First-principles data

| crystal | symmetry | theory | result |
|---|---|---|---|
| Gd$_{3}$Mg$_{3}$CuAl$_{2}$ | #189 | r²SCAN | resistivity times mean free path along worst axis 76.9 ×10⁻¹⁶ Ω m² |
| Sc$_{5}$Si$_{3}$ | #140 | r²SCAN | resistivity times mean free path along worst axis 32.8 ×10⁻¹⁶ Ω m²; spin polarisation of current 9 % |
| Mg$_{4}$TiPd$_{5}$ | #123 | r²SCAN | resistivity times mean free path along worst axis 15.4 ×10⁻¹⁶ Ω m² |
| CoIn$_{2}$Sn | #63 | r²SCAN | resistivity times mean free path along worst axis 22.9 ×10⁻¹⁶ Ω m²; spin polarisation of current 55 % |
| Sr$_{6}$PdAu$_{3}$ | #11 | r²SCAN | resistivity times mean free path along worst axis 37.4 ×10⁻¹⁶ Ω m² |
| Pt7Ge2Sb | I4/mmm | r²SCAN | resistivity times mean free path along worst axis 31.0 ×10⁻¹⁶ Ω m² |
| Ba2Pd4Ga3Sn | P-4m2 | r²SCAN | resistivity times mean free path along worst axis 41.4 ×10⁻¹⁶ Ω m² |
| Mg$_{17}$RhZn$_{11}$ | #8 | r²SCAN | resistivity times mean free path along worst axis 20.6 ×10⁻¹⁶ Ω m² |
| La$_{2}$FeC$_{2}$ | #62 | r²SCAN | resistivity times mean free path along worst axis 53.4 ×10⁻¹⁶ Ω m² |
| SrRhPdSnSb | P4/nmm | r²SCAN | resistivity times mean free path along worst axis 52.1 ×10⁻¹⁶ Ω m² |
| Ba$_{4}$CaAl$_{5}$Sn | #187 | r²SCAN | resistivity times mean free path along worst axis 88.0 ×10⁻¹⁶ Ω m² |
| Ni7ZnP2 | I4/mmm | r²SCAN | resistivity times mean free path along worst axis 13.8 ×10⁻¹⁶ Ω m² |